First-principles data

GGA-PBE predicts that a Ni-for-Au substitution (next to 12 Au) in Au₇Cu (Fm-3m, no. 225) (3.57% Ni-doped) has a lattice parameter along the a axis of 8.181 Å, a mean dopant–neighbour distance over the 12 closest atoms of 2.839 Å and a per-atom volume change ΔV/V0 of -1.207 %.

GGA-PBEsol predicts that the (100) face of silver indium diselenide (AgInSe₂) (P4/nmm, no. 129) (7.9 Å thick) has a surface energy γ of 0.4 J m⁻².